Calculated properties

Crystal; Space group; System; Method; Remark; Shear stress based on instantaneous area at a shear strain γ of 17.5% [GPa]; Shear stress based on instantaneous area at a shear strain γ of 21% [GPa]; Shear stress based on instantaneous area at a shear strain γ of 23% [GPa]; Shear stress based on instantaneous area at a shear strain γ of 24.5% [GPa]; Shear stress based on instantaneous area at a shear strain γ of 26.2% [GPa]; Shear stress based on instantaneous area at a shear strain γ of 28% [GPa]
TaN; No. 187; WC-type crystal, [0001] shear loading on (11-20), cell otherwise free to relax; PBEsol; past the first instability in r2SCAN; 34.1; 36.2; 36.7; 36.5; 35.4; 33.4